SnSbTe₃ (P2₁/m)
functional: r²SCAN+rVV10
resistivity times mean free path along worst axis: 32.2 ×10⁻¹⁶ Ω m²

BiSnIn₂ (P4mm)
functional: r²SCAN+rVV10
plasma frequency: 7.33 eV
rms Fermi velocity: 10.6 ×10⁵ m/s
resistivity times mean free path: 10.6 ×10⁻¹⁶ Ω m²
lowest plasma frequency: 6.34 eV
highest plasma frequency: 7.78 eV
resistivity times mean free path along best axis: 9.58 ×10⁻¹⁶ Ω m²

Sc2Hf3NbN6 (C2/m)
functional: r²SCAN
energy of formation: -1.93 eV per atom

6R-TaSe₂
functional: r²SCAN+rVV10
log moment slope with log volume: 1.33
hydrostatic bulk modulus: 37.0 GPa
experiment: TaSe2 (phase not stated): bulk modulus 44 GPa

Mn₂CsP₂ (I4/mmm)
functional: r²SCAN
plasma frequency: 1.65 eV
rms Fermi velocity: 1.79 ×10⁵ m/s
resistivity times mean free path: 36.8 ×10⁻¹⁶ Ω m²
lowest plasma frequency: 0.60 eV
highest plasma frequency: 1.97 eV
resistivity times mean free path along best axis: 26.1 ×10⁻¹⁶ Ω m²

Zn₂Sc₃Si₃ (Cmcm)
functional: r²SCAN
colour CIELAB (L*): 76
colour CIELAB (a*): -3
colour CIELAB (b*): 1
colour CIELAB (C*): 3

Ir₅RhLa₈ (I4̄)
functional: r²SCAN
resistivity times mean free path along worst axis: 29.0 ×10⁻¹⁶ Ω m²

C6H4Br2 (P21/c)
functional: r²SCAN+rVV10
mean electron mass: 2.60 electron masses